## Nb4O5 (P42/nmc), Fe substituting for Nb, 1 in 16
r2SCAN+rVV10 results
remark: doubtful: the cells may be in different spin or electronic states, so their differences needn't come from the stated change
density of states within about 0.4 eV of the Fermi level: 0.214 states/eV per atom

## TaTiSi (P4/mbm)
BEEF-vdW results
density of states within about 0.4 eV of the Fermi level: 0.634 states/eV per atom

## (100)-oriented YbAu2Si2 surface (I4/mmm), thickness t = 6.4 Å
HSE03 results
remark: doubtful
density of states within about 0.2 eV of the Fermi level: 0.319 states/eV per atom

## Ca3SiO (Imma), Ir substituting for Ca (10-fold site), 1 in 18
DFT (r2SCAN) results
lattice constant a: 6.558 Å
lattice constant b: 9.363 Å
lattice constant c: 6.577 Å
mean distance from the doped site to its 2 nearest neighbours: 2.196 Å
change in volume per atom: -2.653 %

## Ca3Cu2Mn2As4 (P-3m1), neutral vacant Cu site, 33-atom host supercell
PBEsol+DMFT results
largest lasting moment of a d shell in the paramagnet: 3.905 μB
largest instantaneous moment of a d shell: 4.004 μB

## Ti6Pt7Al16 (Fm-3m), Ni substituting for Pt (site 1 of 2), 1 in 7
hybrid DFT (HSE06) results
substitution energy: 1.35 eV

## (100)-oriented Ni7Ge2Si surface (I4/mmm), thickness t = 7.2 Å
hybrid DFT (HSE06) results
density of states within about 0.2 eV of the Fermi level: 0.405 states/eV per atom

## SrMg4Ga2 (Cmmm), neutral B interstitial, 42-atom host supercell
hybrid DFT (HSE06) results
density of states within about 0.4 eV of the Fermi level: 0.331 states/eV per atom

## RhNi4Cu4 (I4/mmm)
DFT-PBEsol results
transverse speed of sound in a polycrystal: 2.833 km/s
elastic Debye temperature: 423.4 K

## CuPbF6 (R-3)
PET-OMat-S (machine-learned potential) results
volume: 15.2 Å³ per atom

## (110)-oriented La2IrPd surface (P4/mmm), thickness t = 5.0 Å
DFT (r2SCAN) results
surface energy: 0.70 J/m²

## B2 MnPd (Pm-3m)
DFT (r2SCAN) results
density of states within about 0.4 eV of the Fermi level: 0.472 states/eV per atom
largest spin moment on one atom: 4.286 μB
experiment: MnPd (CuAuI type, P4/mmm): ordered moment 4.4 μB (for Mn, 298 K, neutron diffraction)

## CaMg2PAs (P3m1)
r2SCANh results
computed widest gap near the Fermi level: 2.218 eV
computed gap between filled and empty levels: 2.218 eV

## MnFe2Ni4Ga (Amm2)
DFT (LDA) results
net magnetic moment: 1.17 μB per atom

## Pt2Al3 (P-3m1), vanadium at the Pt position, 1 in every 18 substituted
DFT (r2SCAN) results
lattice constant a: 4.221 Å
lattice constant c: 5.196 Å
mean distance from the doped site to its 11 nearest neighbours: 2.715 Å
change in volume per atom: 0.595 %

## Ba2As (Fm-3m), neutral As vacancy, 24-atom cell
HISS results
density of states within about 0.4 eV of the Fermi level: 0.650 states/eV per atom